DFT results

| formula | space group | system | theory | remark | result |
|---|---|---|---|---|---|
| Pt1 Ru1 | P4/nmm | neutral platinum vacancy defect (VPt), 36 atoms per supercell | r2SCAN meta-GGA | - | DOS within ~0.4 eV of E_F 0.941 states/eV per atom |
| B2 CaCd | Pm-3m | - | r2SCAN+SOC | - | DOS within ~0.4 eV of E_F 0.619 states/eV per atom |
| Ag1 Cu2 Y5 | I4/mcm | - | r2SCAN+SOC | - | DOS within ~0.4 eV of E_F 1.105 states/eV per atom |
| In4N3As | Cm | - | r2SCAN meta-GGA | - | DOS within ~0.4 eV of E_F 0.079 states/eV per atom |
| Au1 Mg1 Sc1 | P-62m | silver-on-gold substitution (AgAu) (next to 3 Mg and 6 Sc), on 1 of 9 sublattice sites | r2SCAN-L | - | DOS within ~0.4 eV of E_F 0.828 states/eV per atom |
| B2 Nb3 Ru5 | P4/mbm | neutral ruthenium vacancy defect (VRu) (4-fold site), 40 atoms per supercell | DFT (PBEsol) | - | DOS within ~0.4 eV of E_F 0.334 states/eV per atom |
| Al1 C4 Ti8 | C2/m | neutral antisite aluminum on the carbon sublattice (AlC), 26 atoms per supercell | HSE06 hybrid DFT | - | DOS within ~0.4 eV of E_F 0.440 states/eV per atom |
| RhNbSe2Te2 | Pm | Sb substituting for Se (next to 2 Nb and 1 Rh), 1 in 8 | MVS | - | DOS within ~0.4 eV of E_F 0.249 states/eV per atom |
| Al1 Mo1 N2 Ta2 | P4/nmm | neutral nitrogen vacancy defect (VN) (next to 1 Al and 5 Ta), 48 atoms per supercell | r2SCAN meta-GGA | - | DOS within ~0.4 eV of E_F 0.324 states/eV per atom |
| C1 Hf2 N5 Zr4 | Pmmm | neutral zirconium vacancy defect (VZr) (site 1 of 3), 48 atoms per supercell | N12 | - | DOS within ~0.4 eV of E_F 0.289 states/eV per atom |
| Mo4 Ta3 W2 | P-3m1 | neutral molybdenum vacancy defect (VMo) (next to 1 Mo, 4 Ta and 3 W), 36 atoms per supercell | optB88-vdW | - | DOS within ~0.4 eV of E_F 0.584 states/eV per atom |
| CuAuSn | F-43m | neutral Au-on-Cu antisite, 24-atom cell | DFT (PBEsol) | - | DOS within ~0.4 eV of E_F 0.344 states/eV per atom |
| ScHfZr2N4 | P2/m | - | r2SCAN meta-GGA | - | DOS within ~0.4 eV of E_F 0.275 states/eV per atom |
| Mo1 Ta2 Ti6 | P-3 | neutral antisite titanium on the tantalum sublattice (TiTa), 27 atoms per supercell | MS-PBEl | - | DOS within ~0.4 eV of E_F 1.101 states/eV per atom |
| Hf2ZrIrAu2Al3 | Amm2 | Na substituting for Zr, 1 in 4 | DFT-LDA | - | DOS within ~0.4 eV of E_F 0.565 states/eV per atom |
| Co1 Ru3 V4 | P4/mmm | molybdenum-on-ruthenium substitution (Mo(Ru)) (8-fold site), on 1 of 12 sublattice sites | r2SCAN meta-GGA | - | DOS within ~0.4 eV of E_F 0.933 states/eV per atom; spin polarisation of the electronic states near the Fermi level 50.24 %; total magnetic moment per cell 15.17 μB; maximum local spin moment 1.515 μB |
| Al6 Co1 Ga2 | P31m | neutral gallium vacancy defect (VGa), 54 atoms per supercell | r2SCAN meta-GGA | - | DOS within ~0.4 eV of E_F 0.326 states/eV per atom |
| delafossite PdCoO2 | R-3m | - | vdW-DF3-opt1 | - | DOS within ~0.4 eV of E_F 0.368 states/eV per atom |
| V3S4 | P63/m | - | HSE06 hybrid DFT | - | DOS within ~0.4 eV of E_F 0.278 states/eV per atom |
| Au2 Ba3 In7 | R-3m | gallium-on-gold substitution (GaAu), 25% Ga doping | rVV10 | - | DOS within ~0.4 eV of E_F 0.483 states/eV per atom |
| Cl1 Hg1 In1 | I4/mmm | zinc-on-mercury substitution (ZnHg), 25% Zn doping | HSE06 hybrid DFT | doubtful: the k-mesh, or the interpolation on it, may be too coarse | DOS within ~0.4 eV of E_F 0.085 states/eV per atom |
| PdAl3 | Pnma | neutral Al vacancy (site 1 of 2), 32-atom cell | HSE06 hybrid DFT | - | DOS within ~0.4 eV of E_F 0.252 states/eV per atom |
| Bi3 Se4 | R-3m | - | rMS-RPBEl | - | DOS within ~0.4 eV of E_F 0.358 states/eV per atom |
| Ag1 Co3 Pd2 Sb6 | R-3 | - | r2SCAN meta-GGA | - | DOS within ~0.4 eV of E_F 0.593 states/eV per atom; CoPdSb2–CoAgSb2 mixing energy (P-3m1 endmembers as reference) 9.088 meV atom⁻¹ |